DFT results

Ga₂GeBr₈ in C2/m, monoclinic / r²SCAN+rVV10 / magnitude of e²qQ/h at the Ge site: 7.60 MHz / highest NQR transition frequency for Ge: 1.17 MHz